HOScSe (space group P2₁/m); r²SCAN; ⟨dNN⟩ (Sc site, 3-fold coordination): 2.202 Å